With r2SCAN meta-GGA, we obtain for the Mössbauer hyperfine parameters of 119Sn in CuSn2 (space group I4/mcm, tetragonal) an isomer shift (IS) at the Sn site relative to CaSnO3 or SnO2 of 2.66 mm/s, a quadrupole splitting ΔE_Q of Sn of 0.34 mm/s, a principal EFG component V_zz at the Sn site of -4.11 ×10²¹ V/m² and a η_Q(Sn) of 0.22.

With r2SCAN+rVV10, we obtain for the 119Sn Mössbauer spectrum of RbSnSeS2 (space group P-1) an isomer shift (IS) at the Sn site relative to CaSnO3 or SnO2 of 1.27 mm/s, a quadrupole splitting ΔE_Q of Sn of 0.53 mm/s, a principal EFG component V_zz at the Sn site of -6.04 ×10²¹ V/m² and a η_Q(Sn) of 0.61.

Calculations on the 119Sn Mössbauer spectrum of HoPd2Sn (space group Fm-3m) with r2SCAN meta-GGA yield an isomer shift (IS) at the Sn site relative to CaSnO3 or SnO2 of 1.55 mm/s and a quadrupole splitting ΔE_Q of Sn of 0.00 mm/s.

Calculations on the 119Sn Mössbauer spectrum of BaGaSn (space group P3m1) with r2SCAN meta-GGA yield an isomer shift (IS) at the Sn site relative to CaSnO3 or SnO2 of 1.94 mm/s, a quadrupole splitting ΔE_Q of Sn of 0.41 mm/s, a principal EFG component V_zz at the Sn site of -4.90 ×10²¹ V/m² and a η_Q(Sn) of 0.00.

Calculations on the Mössbauer hyperfine parameters of 119Sn in SrCa2SnO (space group P4/mmm, tetragonal) with r2SCAN meta-GGA yield an isomer shift (IS) at the Sn site relative to CaSnO3 or SnO2 of 1.69 mm/s, a quadrupole splitting ΔE_Q of Sn of -0.51 mm/s, a principal EFG component V_zz at the Sn site of 6.12 ×10²¹ V/m² and a η_Q(Sn) of 0.00.

Calculations on the Mössbauer hyperfine parameters of 119Sn in Sc5Sn3P (space group P63/mcm, hexagonal) with r2SCAN meta-GGA yield an isomer shift (IS) at the Sn site relative to CaSnO3 or SnO2 of 1.84 mm/s, a quadrupole splitting ΔE_Q of Sn of -1.14 mm/s, a principal EFG component V_zz at the Sn site of 13.3 ×10²¹ V/m² and a η_Q(Sn) of 0.49.

Calculations on the Mössbauer hyperfine parameters of 119Sn in Sc2SnTe4 (space group C2/m, monoclinic) with r2SCAN+rVV10 yield an isomer shift (IS) at the Sn site relative to CaSnO3 or SnO2 of 3.76 mm/s, a quadrupole splitting ΔE_Q of Sn of -0.10 mm/s, a principal EFG component V_zz at the Sn site of 1.14 ×10²¹ V/m² and a η_Q(Sn) of 0.26.

Calculations on the Mössbauer hyperfine parameters of 119Sn in Ag3Bi2SnSe6 (space group C2/m, monoclinic) with r2SCAN meta-GGA yield an isomer shift (IS) at the Sn site relative to CaSnO3 or SnO2 of 3.04 mm/s, a quadrupole splitting ΔE_Q of Sn of 0.04 mm/s, a principal EFG component V_zz at the Sn site of -0.45 ×10²¹ V/m² and a η_Q(Sn) of 0.78.

Calculations on the Mössbauer hyperfine parameters of 119Sn in Ce3Pb5Sn2 (space group Cmmm, orthorhombic) with r2SCAN meta-GGA yield an isomer shift (IS) at the Sn site relative to CaSnO3 or SnO2 of 2.21 mm/s, a quadrupole splitting ΔE_Q of Sn of 1.76 mm/s, a principal EFG component V_zz at the Sn site of -19.7 ×10²¹ V/m² and a η_Q(Sn) of 0.69.

Calculations on the 119Sn Mössbauer spectrum of Rb2SrSnO4 (space group I-4) with r2SCAN meta-GGA yield an isomer shift (IS) at the Sn site relative to CaSnO3 or SnO2 of 0.58 mm/s, a quadrupole splitting ΔE_Q of Sn of -0.60 mm/s, a principal EFG component V_zz at the Sn site of 7.19 ×10²¹ V/m² and a η_Q(Sn) of 0.00.

Calculations on the Mössbauer hyperfine parameters of 119Sn in SnGe2Se2S (space group Cmc21, orthorhombic) with r2SCAN+rVV10 yield an isomer shift (IS) at the Sn site relative to CaSnO3 or SnO2 of 3.29 mm/s, a quadrupole splitting ΔE_Q of Sn of -0.99 mm/s, a principal EFG component V_zz at the Sn site of 11.4 ×10²¹ V/m² and a η_Q(Sn) of 0.51.

With r2SCAN meta-GGA, we obtain for the Mössbauer hyperfine parameters of 119Sn in YSnS (space group P4/nmm, tetragonal) an isomer shift (IS) at the Sn site relative to CaSnO3 or SnO2 of 2.06 mm/s, a quadrupole splitting ΔE_Q of Sn of 1.31 mm/s, a principal EFG component V_zz at the Sn site of -15.8 ×10²¹ V/m² and a η_Q(Sn) of 0.00.

With r2SCAN+rVV10, we obtain for the 119Sn Mössbauer spectrum of BaSnAsO (space group P63mc) an isomer shift (IS) at the Sn site relative to CaSnO3 or SnO2 of 2.20 mm/s, a quadrupole splitting ΔE_Q of Sn of 0.56 mm/s, a principal EFG component V_zz at the Sn site of -6.71 ×10²¹ V/m² and a η_Q(Sn) of 0.00.

With r2SCAN meta-GGA, we obtain for the Mössbauer hyperfine parameters of 119Sn in Sc5Ga2Sn2 (space group Cmce, orthorhombic) an isomer shift (IS) at the Sn site relative to CaSnO3 or SnO2 of 1.96 mm/s, a quadrupole splitting ΔE_Q of Sn of -1.23 mm/s, a principal EFG component V_zz at the Sn site of 14.8 ×10²¹ V/m² and a η_Q(Sn) of 0.07.

With r2SCAN meta-GGA, we obtain for the Mössbauer hyperfine parameters of 119Sn in YNi4Sn2 (space group I4/mcm, tetragonal) an isomer shift (IS) at the Sn site relative to CaSnO3 or SnO2 of 1.41 mm/s, a quadrupole splitting ΔE_Q of Sn of -0.87 mm/s, a principal EFG component V_zz at the Sn site of 10.4 ×10²¹ V/m² and a η_Q(Sn) of 0.31.

Calculations on the Mössbauer hyperfine parameters of 119Sn in Au5AlSn2 (space group C2/m, monoclinic) with r2SCAN meta-GGA yield an isomer shift (IS) at the Sn site relative to CaSnO3 or SnO2 of 2.60 mm/s, a quadrupole splitting ΔE_Q of Sn of 0.66 mm/s, a principal EFG component V_zz at the Sn site of -7.20 ×10²¹ V/m² and a η_Q(Sn) of 0.81.

With r2SCAN+rVV10, we obtain for the 119Sn Mössbauer spectrum of K2Y2SnS6 (space group C2/m) an isomer shift (IS) at the Sn site relative to CaSnO3 or SnO2 of 1.06 mm/s, a quadrupole splitting ΔE_Q of Sn of 0.29 mm/s, a principal EFG component V_zz at the Sn site of -3.42 ×10²¹ V/m² and a η_Q(Sn) of 0.28.

With r2SCAN+rVV10, we obtain for the 119Sn Mössbauer spectrum of KBeSnCl5 (space group C2/c) an isomer shift (IS) at the Sn site relative to CaSnO3 or SnO2 of 4.38 mm/s, a quadrupole splitting ΔE_Q of Sn of 0.90 mm/s, a principal EFG component V_zz at the Sn site of -10.6 ×10²¹ V/m² and a η_Q(Sn) of 0.34.

Calculations on the Mössbauer hyperfine parameters of 119Sn in ZrSnO4 (space group I-4m2, tetragonal) with r2SCAN meta-GGA yield an isomer shift (IS) at the Sn site relative to CaSnO3 or SnO2 of 0.07 mm/s, a quadrupole splitting ΔE_Q of Sn of -0.30 mm/s, a principal EFG component V_zz at the Sn site of 3.67 ×10²¹ V/m² and a η_Q(Sn) of 0.00.

With r2SCAN meta-GGA, we obtain for the 119Sn Mössbauer spectrum of Co2NbSn (space group Fm-3m) an isomer shift (IS) at the Sn site relative to CaSnO3 or SnO2 of 1.10 mm/s and a quadrupole splitting ΔE_Q of Sn of 0.00 mm/s.

With r2SCAN meta-GGA, we obtain for the Mössbauer hyperfine parameters of 119Sn in V2SnC (space group R-3m, rhombohedral) an isomer shift (IS) at the Sn site relative to CaSnO3 or SnO2 of 2.01 mm/s, a quadrupole splitting ΔE_Q of Sn of 2.29 mm/s, a principal EFG component V_zz at the Sn site of -27.6 ×10²¹ V/m² and a η_Q(Sn) of 0.00.

With r2SCAN meta-GGA, we obtain for the Mössbauer hyperfine parameters of 119Sn in BaCuZnSn2 (space group I-4m2, tetragonal) an isomer shift (IS) at the Sn site relative to CaSnO3 or SnO2 of 1.94 mm/s, a quadrupole splitting ΔE_Q of Sn of -0.92 mm/s, a principal EFG component V_zz at the Sn site of 10.9 ×10²¹ V/m² and a η_Q(Sn) of 0.31.

Calculations on the Mössbauer hyperfine parameters of 119Sn in Ga4SnS7 (space group Pmn21, orthorhombic) with r2SCAN meta-GGA yield an isomer shift (IS) at the Sn site relative to CaSnO3 or SnO2 of 3.55 mm/s, a quadrupole splitting ΔE_Q of Sn of 1.27 mm/s, a principal EFG component V_zz at the Sn site of -14.7 ×10²¹ V/m² and a η_Q(Sn) of 0.49.

Calculations on the Mössbauer hyperfine parameters of 119Sn in LaAu2Sn (space group P63/mmc, hexagonal) with r2SCAN meta-GGA yield an isomer shift (IS) at the Sn site relative to CaSnO3 or SnO2 of 1.90 mm/s, a quadrupole splitting ΔE_Q of Sn of 0.74 mm/s, a principal EFG component V_zz at the Sn site of -8.95 ×10²¹ V/m² and a η_Q(Sn) of 0.00.